{"compound": "HfO2 in the polar orthorhombic Pca2_1 phase", "system": "film orientation (011), biaxial strain -3%, switching mode uniform, path via tetragonal", "method": "HSE06 on r2SCAN+rVV10 geometries", "calculated energy gap (at the transition state) [eV]": 6.3}
{"compound": "antipolar o-ZrO2 (Pbca) with 3.12% Ca cation substitution compensated by 1.56% vacancies on the O sublattice", "system": "Zr31CaO63 SQS supercell, one configuration, matched to the polar phase's (001) plane at 0% biaxial strain, own lowest-energy orientation", "method": "r2SCAN+rVV10", "remark": "not checked against measurements", "calculated energy gap (counting any defect levels) [eV]": 4.1}
{"compound": "rutile TiO2 with 1 Y for Ti and 1 V for Ti in 8 formula units", "system": "lowest arrangement found, stress-free, space group Cm", "method": "LDA", "remark": "not checked against measurements; functionals give different forms of the rutile cell", "calculated energy gap [eV]": 1.8}
{"compound": "wz-AlN:In (16.7 at.% of cations) with In in unbroken [0001] columns", "system": "fully relaxed Al40In8N48 supercell", "method": "HSE06 on r2SCAN+rVV10 geometries", "remark": "this method missed its lab check", "calculated energy gap (counting any defect levels) [eV]": 4.3}
{"compound": "wurtzite GaN with Gd on 25% of the cation sites", "system": "stress-free, one quasi-random Ga36Gd12N48 cell, lowest unconstrained path found for polarization reversal in 48 formula units", "method": "HSE06 on r2SCAN+rVV10 geometries", "remark": "4f levels left out", "calculated energy gap (at the transition state) [eV]": 2.6}
{"compound": "perovskite-type LaAlO3", "system": "film orientation: (001), biaxial strain: 0%, SG: C2/c", "method": "HSE06 on r2SCAN+rVV10 geometries", "remark": "not checked against measurements; its symmetry isn't settled", "calculated energy gap [eV]": 5.3}
{"compound": "h-BN-like AlN constrained to flat layers with 8.33% cation-site La forming continuous columns along [0001]", "system": "fully relaxed Al44La4N48 supercell", "method": "HSE06 on r2SCAN+rVV10 geometries", "remark": "this method missed its lab check", "calculated energy gap (counting any defect levels) [eV]": 3.3}
{"compound": "wurtzite Al0.83Sc0.17N with compensating vacancies on 4.17% of the cation sites and compensating vacancies on 4.17% of the N sites", "system": "stress-free, one quasi-random Al38Sc8N46 cell", "method": "PBEsol", "remark": "the same calculation in HSE06 missed its lab check", "calculated energy gap (counting any defect levels) [eV]": 0.9}
{"compound": "polar o-HfO2 with 6.25% of the cations replaced by Ti", "system": "(001) film, 0% biaxial strain, one Hf30Ti2O64 SQS", "method": "PBEsol", "remark": "not checked against measurements", "calculated energy gap (counting any defect levels) [eV]": 3.0}
{"compound": "H-type MoS2/WS2 heterobilayer with AbA/CbC stacking (bottom/top)", "system": "anion positions in capital letters, lowest plane first, strained to remove the lattice mismatch", "method": "HSE06 on r2SCAN+rVV10 geometries", "remark": "not checked against measurements", "calculated energy gap [eV]": 1.6}
{"compound": "w-Al0.83Sc0.17N:Gd with Gd at 12.5% of cation sites", "system": "zero stress, one Al34Sc8Gd6N48 SQS supercell, coherent switching path through the planar layered-hexagonal structure", "method": "HSE06 on r2SCAN+rVV10 geometries", "remark": "4f levels left out", "calculated energy gap (at the transition state) [eV]": 2.7}
{"compound": "polar o-HfO2 with 6.25% of the cations replaced by Ce", "system": "Hf30Ce2O64 SQS supercell, one configuration, matched to the polar phase's (111) plane at -3% biaxial strain, own lowest-energy orientation", "method": "r2SCAN+rVV10", "remark": "not checked against measurements", "calculated energy gap (counting any defect levels) [eV]": 2.5}
{"compound": "Hf-doped layered hexagonal GaN with charge-compensating cation vacancies (Hf on 18.8%, vacancies on 6.25% of cation sites), layers held flat", "system": "cell and ions relaxed to zero stress, single Ga36Hf9N48 SQS cell", "method": "r2SCAN+rVV10", "remark": "the same calculation in HSE06 missed its lab check", "calculated energy gap (counting any defect levels) [eV]": 1.9}
{"compound": "anatase-phase TiO2 in which 2 Al and 2 Ta replace Ti atoms in a cell of 8 formula units", "system": "relaxed to zero stress, lowest-energy configuration sampled, SG C222", "method": "DD-PBE0 on r2SCAN+rVV10 geometries", "remark": "not checked against measurements", "calculated energy gap [eV]": 4.2}
{"compound": "Sc-doped wurtzite GaN with Sc on 25% of cation sites, filling adjacent (0001) planes one after another", "system": "mechanically free, Ga36Sc12N48 cell, homogeneous polarity inversion along the layered hexagonal pathway", "method": "HSE06 on r2SCAN+rVV10 geometries", "calculated energy gap (at the transition state) [eV]": 2.4}
{"compound": "Hf0.75Zr0.25O2, polar orthorhombic Pca21 structure, O sublattice 4.69% vacant with no charge compensation", "system": "cell and ions relaxed to zero stress, single Hf24Zr8O61 SQS cell", "method": "HSE06 on r2SCAN+rVV10 geometries", "remark": "not checked against measurements", "calculated energy gap (counting any defect levels) [eV]": 1.7}
{"compound": "CuInP2S6-type monolayer CuInP2S6", "system": "with +2% strain applied biaxially, initialized polar and then relaxed, upward dipole", "method": "LDA", "remark": "not checked against measurements", "calculated energy gap [eV]": 1.6}
{"compound": "TiO2:Ga (rutile, 2 Ga_Ti + 1 V_O in 8 f.u.)", "system": "most stable configuration found, (001)-oriented film, +2% in-plane biaxial strain, P1 symmetry", "method": "DD-PBE0 on r2SCAN+rVV10 geometries", "remark": "not checked against measurements", "calculated energy gap [eV]": 3.6}
{"compound": "rutile phase of TiO2", "system": "(001)-oriented film under +0.5% biaxial strain, space group I212121", "method": "DD-PBE0 on r2SCAN+rVV10 geometries", "remark": "not checked against measurements; its symmetry isn't settled", "calculated energy gap [eV]": 3.0}
{"compound": "w-GaN:Er with Er at 25% of cation sites", "system": "cell and ions relaxed to zero stress, single Ga36Er12N48 SQS cell", "method": "HSE06 on r2SCAN+rVV10 geometries", "remark": "this method missed its lab check; 4f levels left out", "calculated energy gap (counting any defect levels) [eV]": 3.1}
{"compound": "gallium- and scandium-doped Pca2_1 Hf0.5Zr0.5O2 with the two dopants on 6.25% and 6.25% of the cation sites respectively and 3.12% of the O sites vacant for charge compensation", "system": "no applied stress, one quasirandom Hf14Zr14Ga2Sc2O62 supercell, lowest-energy route found for polarity inversion of 32 f.u., path unconstrained", "method": "HSE06 on r2SCAN+rVV10 geometries", "remark": "a more distorted form of the stress-free polar phase is lower", "calculated energy gap (at the transition state) [eV]": 4.9}
{"compound": "ZnO, layered hexagonal, buckling suppressed by constraint, Mg dopant on 33.3% of cation sites", "system": "epitaxial constraint: wurtzite-phase (0001), biaxial strain +2%, single quasirandom configuration, Zn32Mg16O48", "method": "PBEsol", "remark": "the same calculation in HSE06 missed its lab check", "calculated energy gap (counting any defect levels) [eV]": 1.8}
{"compound": "antipolar orthorhombic (Pbca) HfO2 with Y on 6.25% of the cation sites, Si on 3.12% of the cation sites and compensating vacancies on 1.56% of the O sites", "system": "stress-free, one quasi-random Hf29Y2SiO63 cell", "method": "LDA", "remark": "not checked against measurements", "calculated energy gap (counting any defect levels) [eV]": 4.2}
{"compound": "180-degree domain wall lying in (100) in ferroelectric Pca21 Hf0.5Zr0.5O2", "system": "with the tetragonal pattern reversed and the polar layers in register, cations ordered in planes that alternate along c, at -2% biaxial strain across the polar axis", "method": "HSE06 on r2SCAN+rVV10 geometries", "remark": "not checked against measurements", "calculated energy gap (of a single domain, on the supercell's k-mesh) [eV]": 5.6, "calculated energy gap (with the walls, on the supercell's k-mesh) [eV]": 5.5, "VBM shift relative to a single domain [eV]": 0.11, "conduction band edge relative to a single domain's [eV]": -0.04}
{"compound": "wurtzite-structure GaN containing 8.33 at.% calcium and 8.33 at.% silicon relative to total cations", "system": "no applied stress, one quasirandom Ga40Ca4Si4N48 supercell, lowest-energy route found for polarity inversion of 48 f.u., path unconstrained", "method": "HSE06 on r2SCAN+rVV10 geometries", "calculated energy gap (at the transition state) [eV]": 2.9}
{"compound": "monoclinic (P21/c) Hf0.5Zr0.5O2 with La on 12.5% of the cation sites, Ti on 6.25% of the cation sites and compensating vacancies on 3.12% of the O sites", "system": "stress-free, one quasi-random Hf13Zr13La4Ti2O62 cell", "method": "r2SCAN", "remark": "not checked against measurements", "calculated energy gap (counting any defect levels) [eV]": 3.3}
{"compound": "scandium- and fluorine-doped HfO2 in the nonpolar Pbcn o-phase (6.25% of cation sites and 3.12% of anion sites, respectively)", "system": "cell and ions relaxed to zero stress, single Hf30Sc2O62F2 SQS cell", "method": "r2SCAN", "remark": "not checked against measurements", "calculated energy gap (counting any defect levels) [eV]": 5.3}
{"compound": "oxygen-deficient m-Hf0.25Zr0.75O2, S.G. P21/c, 3.12% of the oxygen sublattice vacant without charge compensation", "system": "cell and ions relaxed to zero stress, single Zr24Hf8O62 SQS cell", "method": "HSE06", "remark": "not checked against measurements", "calculated energy gap (counting any defect levels) [eV]": 1.6}
{"compound": "P42/nmc-phase HfO2 with 6.25% Y and 6.25% Sc cation substitution, compensated by vacancies on 3.12% of the O sites", "system": "cell and ions relaxed to zero stress, single Hf28Y2Sc2O62 SQS cell", "method": "HSE06", "remark": "not checked against measurements; the tetragonal cell is distorted, and is tetragonal only on average", "calculated energy gap (counting any defect levels) [eV]": 5.9}
{"compound": "180-degree domain wall lying in (010) in ferroelectric Pca21 ZrO2", "system": "with the tetragonal pattern reversed and the polar layers shifted by half a cell, strained across the polar axis by 0% along a and +1.5% along b", "method": "HSE06 on r2SCAN+rVV10 geometries", "remark": "not checked against measurements", "calculated energy gap (of a single domain, on the supercell's k-mesh) [eV]": 5.5, "calculated energy gap (with the walls, on the supercell's k-mesh) [eV]": 5.0, "VBM shift relative to a single domain [eV]": 0.35, "conduction band edge relative to a single domain's [eV]": -0.20}
{"compound": "In/Cl co-substituted TiO2 (α-PbO2 type, 8 f.u., 2 In replacing Ti and 2 Cl replacing O)", "system": "most stable configuration found, cell and ions fully relaxed, P-1 symmetry", "method": "HSE06 on r2SCAN+rVV10 geometries", "remark": "not checked against measurements; the α-PbO2-type cell is partly reconstructed; the α-PbO2-type cell's phonons weren't tested", "calculated energy gap [eV]": 4.1}
{"compound": "Si:ZrO2, monoclinic P21/c, with Si on 3.12% of cation sites and uncompensated V_O on 1.56% of O sites", "system": "cell and ions relaxed to zero stress, single Zr31SiO63 SQS cell", "method": "HSE06 on r2SCAN+rVV10 geometries", "remark": "not checked against measurements", "calculated energy gap (counting any defect levels) [eV]": 1.9}